Simulation summary

Compound & Symmetry & Method & Bulk modulus [GPa] \\
\hline
monoclinic Ga$_2$Al$_3$BSb$_4$As$_2$ & Cm, monoclinic & MACE-MPA-0 (machine-learned potential) & 57 \\
orthorhombic Al$_2$Se$_2$Te & Immm, orthorhombic & MACE-MPA-0 (machine-learned potential) & 44 \\
monoclinic Pd$_3$Ag$_8$ & C2/m, monoclinic & EAM (force field) & 114 \\
tetragonal Mn$_4$CuAl$_5$ & P4/mmm, tetragonal & MACE-MPA-0 (machine-learned potential) & 134 \\
monoclinic V$_2$Mo$_2$C$_3$ & C2/m, monoclinic & PET-MAD-S 1.6 (machine-learned potential) & 238 \\
orthorhombic TaW$_3$Nb & Fmm2, orthorhombic & DFT-r2SCAN & 263 \\
orthorhombic Sc$_4$SnBi & Imma, orthorhombic & MACE-MPA-0 (machine-learned potential) & 54 \\
tetragonal Al$_2$CO & I$\bar{4}$2d, tetragonal & DFT-PBEsol & 160 \\